First-principles data

MACE-MPA-0 (machine-learned potential) predicts that Nb2CoAl3 [R-3m] has a frequency of the lowest Γ-point optical mode (negative values denote imaginary frequencies) of 113.1 cm^-1. SevenNet-l3i5 (machine-learned potential) gives B4P3Bi [Amm2] a frequency of the lowest Γ-point optical mode (negative values denote imaginary frequencies) of 121.7 cm^-1. SG4 gives ordered Hg0.5Cd0.5S0.5Te0.5 [R3m] (-2% (0001) biaxial strain) a frequency of the lowest Γ-point optical mode (negative values denote imaginary frequencies) of 21.77 cm^-1. PET-OMAD-S+D3(BJ) (machine-learned potential) gives HfSnSe4 [P-3m1] a frequency of the lowest Γ-point optical mode (negative values denote imaginary frequencies) of 29.87 cm^-1. SevenNet-0 (machine-learned potential) gives Ca2Hf2Ni11Pd [I4/mmm] a frequency of the lowest Γ-point optical mode (negative values denote imaginary frequencies) of 79.68 cm^-1. PBEsol gives KUF6 [R-3] a frequency of the lowest Γ-point optical mode (negative values denote imaginary frequencies) of 68.99 cm^-1. MACE-MPA-0 (machine-learned potential) predicts that ScAgGa [P-6m2] has a frequency of the lowest Γ-point optical mode (negative values denote imaginary frequencies) of 67.42 cm^-1. SevenNet-0 (machine-learned potential) predicts that In6S2OSe6 [Imm2] has a frequency of the lowest Γ-point optical mode (negative values denote imaginary frequencies) of 34.14 cm^-1. PET-OMAD-S (machine-learned potential) predicts that Mg3Zn4Si2 [P-62m] has a frequency of the lowest Γ-point optical mode (negative values denote imaginary frequencies) of 90.20 cm^-1. HSE06 gives YOs2GeP [I4mm] a frequency of the lowest Γ-point optical mode (negative values denote imaginary frequencies) of 122.6 cm^-1. PBEsol predicts that TaO2 (tantalum(IV) oxide) [I41/a] (sheared by +1.5% between the [110] and [001] axes) has a frequency of the lowest Γ-point optical mode (negative values denote imaginary frequencies) of 47.35 cm^-1. PBEsol predicts that ZrFeSi [P4/nmm] has a frequency of the lowest Γ-point optical mode (negative values denote imaginary frequencies) of 127.6 cm^-1. PBEsol predicts that HfMo8 [I4/mmm] has a frequency of the lowest Γ-point optical mode (negative values denote imaginary frequencies) of 121.2 cm^-1. PET-OMat-S (machine-learned potential) gives HfFe2 [Fd-3m] (fixed HfMo2 cell) a frequency of the lowest Γ-point optical mode (negative values denote imaginary frequencies) of -86.37 cm^-1. PET-MAD-S 1.6 (machine-learned potential) gives ordered Mg0.25Cd0.5Zn0.25Se [P-42m] a frequency of the lowest Γ-point optical mode (negative values denote imaginary frequencies) of 46.42 cm^-1. MACE-MPA-0 (machine-learned potential) gives Mn2In3 [P4/m] (remark: not the ground state) a frequency of the lowest Γ-point optical mode (negative values denote imaginary frequencies) of 52.79 cm^-1. PBEsol predicts that wurtzite InN [P63mc] has a frequency of the lowest Γ-point optical mode (negative values denote imaginary frequencies) of 83.71 cm^-1. PET-OMat-S (machine-learned potential) gives Hf2FeMg [P4/mmm] a frequency of the lowest Γ-point optical mode (negative values denote imaginary frequencies) of 57.06 cm^-1. PET-OMat-S (machine-learned potential) predicts that TaMoSi [Pnma] has a frequency of the lowest Γ-point optical mode (negative values denote imaginary frequencies) of 46.47 cm^-1. MACE-MPA-0+D3(BJ) (machine-learned potential) predicts that Cs3Au2I [P4/mmm] has a frequency of the lowest Γ-point optical mode (negative values denote imaginary frequencies) of 26.24 cm^-1. PBEsol gives anti-CdCl2-type cesium monoxide (+3% (0001) biaxial strain, out-of-plane dimension fixed) a frequency of the lowest Γ-point optical mode (negative values denote imaginary frequencies) of 50.61 cm^-1, a direction-averaged optical dielectric constant of 4.501 and a mean long-wavelength refractive index of 2.122. SevenNet-l3i5 (machine-learned potential) predicts that NaAgO2 [Cmcm] has a frequency of the lowest Γ-point optical mode (negative values denote imaginary frequencies) of 46.02 cm^-1. r2SCAN+rVV10 predicts that NbSiC2 [R3m] has a frequency of the lowest Γ-point optical mode (negative values denote imaginary frequencies) of -46.79 cm^-1. PBEsol gives AsInS2 [R3m] a frequency of the lowest Γ-point optical mode (negative values denote imaginary frequencies) of 59.24 cm^-1.